DFT results

| crystal | space group | system | functional | remark | ⁶⁷Zn principal hyperfine coupling constant (smallest in magnitude) [MHz] | principal component of A(⁶⁷Zn) with the second-largest absolute value [MHz] | principal component of A(⁶⁷Zn) with the largest absolute value [MHz] |
|---|---|---|---|---|---|---|---|
| InGaZnO4 (IGZO) | P2/m, No. 10 | lithium–fluorine complex (Li_Zn–F_i), Ga and Zn ordered in rows, charge +1, spin 3/2, about C1 symmetry, nucleus: Zn with 4 O at 1.94 to 1.98 Å, 4.22 Å from the atom with the most spin | hybrid DFT (HSE06) | the isotropic part lacks core polarization | -7.25 | -8.54 | -9.27 |